DFT results

Compound	System	Theory	Work function Φ [eV]
VCl3	sheet	DFT (LDA)	5.94
WTaS4	isolated sheet	revPBE	5.74